Within PET-MAD-S 1.6 (machine-learned potential), a neutral S vacancy (next to 2 Cd and 4 Mg) in Mg2Cd2S3Te (Cmmm) (32-atom cell, from the pure elements) is found to have a formation energy of 2.95 eV. Fe4RhPd4 (No. 139) was studied in HSE06 (remark: doubtful: it includes the strain energy of another functional's geometry), where its formation energy equals -0.30 eV per atom. Within MACE-MPA-0 (machine-learned potential), Zr2IrCo (Cmcm) is found to have a bulk modulus of 143 GPa. A (100)-oriented surface of Y5SbBi4 (No. 71) (8.8 Å film) was studied in HSE06, where its work function equals 3.85 eV. Within HSE06, MgPtCuIn (No. 216) is found to have a density of states within about 0.4 eV of the Fermi level of 0.267 states/eV per atom. I substituting for Br in CsBrF6 (cesium hexafluorobromate(V)) (No. 166) (1 in 4) was studied in PET-OMat-S (machine-learned potential), where its substitution energy equals -3.35 eV. Within mTASK, Na3Ca2TaO6 (No. 70) is found to have a calculated widest gap near the Fermi level of 5.926 eV and a calculated gap between filled and empty levels of 5.926 eV. CrVP2O8F2 (No. 2) was studied in PBEsol, where its calculated widest gap near the Fermi level equals 1.035 eV and its calculated gap between filled and empty levels equals 0.000 eV. Within PET-OMAD-S+D3(BJ) (machine-learned potential), ordered Hg0.4Zn0.6Te (No. 119) is found to have a volume of 29.4 Å³ per atom. Cs4KCuBi2 (R-3m) was studied in r2SCANh, where its calculated band gap equals 0.89 eV. Within HSE06, CeNiAs (P-6m2) is found to have a density of states within about 0.4 eV of the Fermi level of 0.202 states/eV per atom, a spin polarisation near the Fermi level of 26.83 % and a largest spin moment on one atom of 0.977 μB. CaBSi (No. 187) was studied in r2SCAN+rVV10, where its density of states within about 0.2 eV of the Fermi level equals 0.309 states/eV per atom and its mean Fermi velocity equals 6.353 10⁵ m/s.